Computed values

NbGaF6 [R-3, No. 148], neutral F vacancy defect, 32-atom simulation cell by r²SCAN => cell spin magnetic moment 1 μB, largest on-site spin moment 0.440 μB
(11-20)-oriented BaThSb2 surface [R-3m, No. 166], film thickness 9.2 Å by r²SCAN => IP 3.75 eV
PdAgTl2Cl6 [Fm-3m, No. 225], Pb substituting for Tl, 1/8 substitution by r²SCAN+rVV10 => electronic density of states near the Fermi level (within about 0.4 eV) 0.255 states/eV per atom
(1 0 0)-oriented Hg2ZnSTe2 surface [I-4m2, No. 119], film thickness 10.9 Å by mBEEF => conduction band minimum below the vacuum level 4.61 eV
(1 1 0)-oriented HfTa4Ir5 surface [P4/mmm, No. 123], film thickness 6.1 Å by HSEsol => computed band-gap energy 0.00 eV
LaNi2SnP, (100) slab, about 11 Å thick, orientation given in the ordered crystal's axes, with yttrium in place of the outermost lanthanum by r²SCAN => computed band-gap energy 0.00 eV
W5Mo7 [P2/m, No. 10], neutral W vacancy defect (site 4 of 4), supercell size: 24 atoms, chemical potential limit: Mo-rich by HSE06 (remark: doubtful: it includes the strain energy of another functional's geometry) => formation energy E_f 4.02 eV
TiWCu, (100) film, about 8 Å thick (on the ordered crystal's own axes), with Ni for the outermost Cu by PBEsol => mean nearest-neighbor separation 2.525 Å, thickness between the outermost atoms 6.072 Å, distance from a substituted site to the nearest host atom in the film 2.426 Å